First-principles data

alpha-cristobalite SiO2 (101) surface carrying 4.9 × 10¹⁴ single silanols/cm², band of the Hf-Cl stretch of Cl bonded to Hf (the higher in wavenumber of 2 such; one mode per cell) at the reacting site after the step Ge-O-H* + HfCl4 → Ge-O-HfCl3* + HCl (earlier: GeCl4 binds at O-H and loses Cl as HCl, then H2O replaces the grafted group's Cl with OH, releasing HCl (three times)), cell covering 1.6 square nanometres / r2SCAN+rVV10 (remark: not checked against measurements; the product may have lower forms; less sure, as it couples to atoms that were held) / IR intensity per cell from the dynamic dipole normal to the surface: 37 km/mol